Calculated properties

orthorhombic PbCd2S3 (lead cadmium sulfide) in No. 44 by DFT-PBEsol => lattice constant a 4.183 Å, lattice constant b 13.13 Å, lattice constant c 6.016 Å, density 5.310 g/cm³, mean distance to the nearest neighbour 2.562 Å, shortest distance between two atoms 2.511 Å
MgZnAsCl in P3m1, sheet, 2 layers by DFT (LDA) (remark: doubtful) => work function 3.08 eV
orthorhombic TiTaSi4 (titanium tantalum silicide) in No. 22, neutral Ti vacancy defect (v_Ti), 48 atoms per supercell by DFT-PBEsol => density of states within about 0.4 eV of the Fermi level 0.295 states/eV per atom
Ge5C3 in P-43m by DFT-r2SCAN => lattice constant a 4.866 Å